Computed values

HfO2:Al,Ta (3.12 and 3.12 cat%, respectively) in the monoclinic P21/c phase (stress-free, Hf30AlTaO64 SQS supercell, one configuration) was studied in r²SCAN+rVV10 (remark: not checked against measurements), where its average high-frequency dielectric constant ε∞ equals 4.58.
the tetragonal polymorph of HfO2 (P42/nmc) with 6.25% of its cation sites taken by La and 3.12% by Mo (stress-free, Hf29La2MoO64 SQS supercell, one configuration) was studied in r²SCAN (remark: not checked against measurements; the tetragonal cell is distorted, and is tetragonal only on average), where its average high-frequency dielectric constant ε∞ equals 4.76.
dual cation-doped m-ZrO2 (P21/c) with La on 6.25% and Ga on 6.25% of cation sites and charge-compensating vacancies on 3.12% of O sites (stress-free, Zr28La2Ga2O62 SQS supercell, one configuration) was studied in r²SCAN+rVV10 (remark: not checked against measurements), where its average high-frequency dielectric constant ε∞ equals 4.79.
monoclinic (P21/c) ZrO2 with N on 3.12% of the anion sites and H on 3.12% of the anion sites (Zr32O60N2H2 supercell, zero stress) was studied in HSE06 (remark: not checked against measurements), where its average high-frequency dielectric constant ε∞ equals 4.63.
m-phase ZrO2 (P21/c) with a tin content of 6.25% of all cations (stress-free, Zr30Sn2O64 SQS supercell, one configuration) was studied in HSE06 (remark: not checked against measurements), where its average high-frequency dielectric constant ε∞ equals 4.49.
Within r²SCAN, tetragonal (P42/nmc) ZrO2 with Ge on 6.25% of the cation sites (clamped to the polar phase's (111) plane at 0% biaxial strain, in its own lowest orientation, one quasi-random Zr30Ge2O64 cell) (remark: not checked against measurements) is found to have an average high-frequency dielectric constant ε∞ of 5.00.
tetragonal (P42/nmc) HfO2 with Ce on 12.5% of the cation sites, with the dopants filling adjacent cation planes in turn, normal to the polar phase's b axis (stress-free, Hf28Ce4O64 cell) was studied in r²SCAN+rVV10 (remark: not checked against measurements), where its average high-frequency dielectric constant ε∞ equals 5.05.
t-phase HfO2 (space group P42/nmc) (on a (111) polar-phase template at 0% epitaxial strain, each phase in its own minimum-energy orientation) was studied in LDA (remark: not checked against measurements), where its average high-frequency dielectric constant ε∞ equals 5.22.
t-phase ZrO2 (space group P42/nmc) with 6.25 cation% Ce (0% biaxial strain relative to the polar phase's (001) plane, lowest-energy orientation for this phase, one Zr30Ce2O64 SQS cell) was studied in PBEsol (remark: not checked against measurements), where its average high-frequency dielectric constant ε∞ equals 5.71.
Within r²SCAN+rVV10, t-phase Hf0.5Zr0.5O2 (P42/nmc) doped with 12.5% Nb (cation-site basis) and 6.25% N (anion-site basis) (stress-free, Hf14Zr14Nb4O60N4 SQS supercell, one configuration) (remark: not checked against measurements) is found to have an average high-frequency dielectric constant ε∞ of 5.28.
Within LDA, the tetragonal polymorph of ZrO2 (P42/nmc) with 3.12% of its cation sites taken by Lu and 3.12% by Ta (stress-free, Zr30LuTaO64 SQS supercell, one configuration) (remark: not checked against measurements) is found to have an average high-frequency dielectric constant ε∞ of 5.59.
Within r²SCAN, polar orthorhombic (Pca21) HfO2 with Mg on 9.38% of the cation sites and compensating vacancies on 4.69% of the O sites (stress-free, one quasi-random Hf29Mg3O61 cell) (remark: not checked against measurements) is found to have an average high-frequency dielectric constant ε∞ of 4.51.
t-phase HfO2 (space group P42/nmc) with 3.12 cation% Ti (stress-free, Hf31TiO64 SQS supercell, one configuration) was studied in HSE06 (remark: not checked against measurements), where its average high-frequency dielectric constant ε∞ equals 4.49.
Within r²SCAN+rVV10, t-phase ZrO2 (space group P42/nmc) with 3.12 cation% Ce (stress-free, Zr31CeO64 SQS supercell, one configuration) (remark: not checked against measurements) is found to have an average high-frequency dielectric constant ε∞ of 5.17.
the tetragonal polymorph of HfO2 (P42/nmc) with 3.12% of its cation sites taken by Si and 3.12% by Ti (stress-free, Hf30SiTiO64 SQS supercell, one configuration) was studied in HSE06 (remark: not checked against measurements; the tetragonal cell is distorted, and is tetragonal only on average), where its average high-frequency dielectric constant ε∞ equals 4.43.
Within PBEsol, the tetragonal (P42/nmc) phase of Hf0.5Zr0.5O2 doped with Ga on 6.25% of cation sites, with 1.56% of the O sites vacant for charge compensation (+3% biaxial strain relative to the polar phase's (111) plane, lowest-energy orientation for this phase, one Hf15Zr15Ga2O63 SQS cell) (remark: not checked against measurements; the tetragonal cell is distorted, and is tetragonal only on average) is found to have an average high-frequency dielectric constant ε∞ of 5.21.
Within r²SCAN, dual cation-doped m-Hf0.5Zr0.5O2 (P21/c) with La on 6.25% and Al on 6.25% of cation sites and charge-compensating vacancies on 3.12% of O sites (stress-free, Hf14Zr14La2Al2O62 SQS supercell, one configuration) (remark: not checked against measurements) is found to have an average high-frequency dielectric constant ε∞ of 4.57.
Within PBEsol, ZrO2:Y,W (12.5 and 6.25 cat%, respectively) in the monoclinic P21/c phase (stress-free, Zr26Y4W2O64 SQS supercell, one configuration) (remark: not checked against measurements) is found to have an average high-frequency dielectric constant ε∞ of 5.34.
the tetragonal polymorph of ZrO2 (P42/nmc) with 6.25% of its cation sites taken by Al and 3.12% by W (stress-free, Zr29Al2WO64 SQS supercell, one configuration) was studied in LDA (remark: not checked against measurements; the tetragonal cell is distorted, and is tetragonal only on average), where its average high-frequency dielectric constant ε∞ equals 5.47.
Hf0.5Zr0.5O2 (polar orthorhombic, No. 29) doped with Y on 3.12% of cation sites and H on 1.56% of anion sites (stress-free, Zr16Hf15YO63H SQS supercell, one configuration) was studied in HSE06 (remark: not checked against measurements), where its average high-frequency dielectric constant ε∞ equals 4.54.
Within r²SCAN, polar orthorhombic HfO2 (space group Pca2_1) with 6.25% of the cations replaced by Lu and 6.25% by Ta (stress-free, Hf28Lu2Ta2O64 SQS supercell, one configuration) (remark: not checked against measurements) is found to have an average high-frequency dielectric constant ε∞ of 4.74.
Within PBEsol, monoclinic HfO2, space group P21/c, doped with barium (3.12% of cation sites) and containing 1.56% compensating oxygen vacancies (stress-free, Hf31BaO63 SQS supercell, one configuration) (remark: not checked against measurements) is found to have an average high-frequency dielectric constant ε∞ of 4.94.
Within r²SCAN+rVV10, ZrO2:Mg,Nb (3.12 and 6.25 cat%, respectively) in the monoclinic P21/c phase (stress-free, Zr29Nb2MgO64 SQS supercell, one configuration) (remark: not checked against measurements) is found to have an average high-frequency dielectric constant ε∞ of 4.95.
Within r²SCAN+rVV10, the tetragonal (P42/nmc) phase of ZrO2 doped with Ba on 3.12% of cation sites, with 1.56% of the O sites vacant for charge compensation (-3% biaxial strain relative to the polar phase's (001) plane, lowest-energy orientation for this phase, one Zr31BaO63 SQS cell) (remark: not checked against measurements) is found to have an average high-frequency dielectric constant ε∞ of 5.05.